compound & case & functional & remark & result \\
\hline
gas-phase reaction ZnH2 + H2O → ZnH(OH) + H2 & - & PBE0-D3(BJ) & not checked against measurements; the barrier from the reactants' complex may be much higher & enthalpy of activation at 298 K (one step, relative to separated reactants) 60.9 kJ/mol; activation entropy at 298 K and 1 bar for a single step, relative to separated reactants -114 J/(mol K) \\
fcc Ir(100) with 4.2 Cl atoms per nm², deposited at random and annealed & mean of 2 samples, 118 Å² surface cell & r2SCAN & - & mean Ir–Cl bond distance across the interface between added atoms and substrate 2.38 Å \\